[rev-vdW-DF2] solid Os2(C5H4Me)2(CO)4, molecular crystal, sp. gr. P21/c, Z(primitive) = 2, assumed isotypic with the Ru analogue: ⟨Os–C⟩ = 2.185 Å, mean bridged Os–Os separation = 2.764 Å, min. intermol. C-H dist. = 2.57 Å, min. intermol. O-H dist. = 2.31 Å, min. intermol. C-C dist. = 3.47 Å